Computed values

| crystal | symmetry | system | theory | result |
|---|---|---|---|---|
| In6N2P3Sb | Pm, #6 | -0.5% biaxial strain in the (010) plane | PBEsol | near-Fermi-level density of states (DOS, window half-width ≈ 0.4 eV) 0.108 states/eV per atom; E(ε) − E(0) 0.578 meV atom⁻¹; mean in-plane stress σ_∥ (positive = tensile) -0.679 GPa |
| La8P3NS3 | R-3m | +1% biaxial strain in the (10-10) plane | PBEsol | near-Fermi-level density of states (DOS, window half-width ≈ 0.4 eV) 0.606 states/eV per atom; E(ε) − E(0) 1.905 meV atom⁻¹; mean in-plane stress σ_∥ (positive = tensile) 1.158 GPa |
| PbRhHf | Pnma, #62 | on the lattice of HfRhGe | r²SCAN+rVV10 | near-Fermi-level density of states (DOS, window half-width ≈ 0.4 eV) 0.434 states/eV per atom |
| In2Fe3B2 | Cmmm, #65 | spins alternating (100) planes | r2SCAN | near-Fermi-level density of states (DOS, window half-width ≈ 0.4 eV) 0.533 states/eV per atom; highest spin moment of any atom 2.590 μB |
| AlPdZrLi | P4/nmm, #129 | - | r2SCAN | near-Fermi-level density of states (DOS, window half-width ≈ 0.4 eV) 0.349 states/eV per atom; relative energy vs. F-43m ordering 189.1 meV atom⁻¹ |
| AlZnFe2 | I4/mmm, #139 | no spin | LDA | near-Fermi-level density of states (DOS, window half-width ≈ 0.4 eV) 1.561 states/eV per atom |
| InCuPd | P-6m2, #187 | on the lattice of AgCuIn | LDA (VWN) | near-Fermi-level density of states (DOS, window half-width ≈ 0.4 eV) 0.370 states/eV per atom |
| Lu2Ru2O7 | Fd-3m | - | rSCAN | near-Fermi-level density of states (DOS, window half-width ≈ 0.4 eV) 0.233 states/eV per atom; spin polarization near the Fermi level -94.96 %; highest spin moment of any atom 1.605 μB |